Calculated properties

[r2SCAN] wurtzite GaN [P63mc], K on Ga's site: r_min(K–N), charge state q = +1 = 2.36 Å, distance of the K atom from the lattice site, charge +1 = 0.06 Å, r_min(K–N), charge state q = 0 = 2.35 Å, distance of the K atom from the lattice site, charge 0 = 0.09 Å, r_min(K–N), charge state q = -1 = 2.30 Å, distance of the K atom from the lattice site, charge -1 = 0.13 Å